DFT results

r²SCAN+rVV10 gives the etch step (*Si)Ge(OH)3 + H2O(g) → *SiH + Ge(OH)4(g) (H2O breaking the last Ge-Si back bond; once the site has reacted with 2 H2O) on hydrogen-passivated Si0.5Ge0.5(100)-2×1 surface with a single H bonded to every dimer atom (four-coordinate Ge site, Ge-O = 1.78/1.79/1.80 Å and Ge-Si = 2.39 Å in the initial state, 2.39 Å bond dissociates, 1.22 nm² periodic cell) (remark: one random arrangement of the alloy) a Si-H distance at the transition state (a bond that the reaction forms) of 2.10 Å, an oxygen–hydrogen separation in the transition state for the bond that breaks of 1.05 Å, a germanium–silicon separation in the transition state for the bond that breaks of 3.47 Å and a lower bound for the imaginary wavenumber at the transition state of 221 cm-1.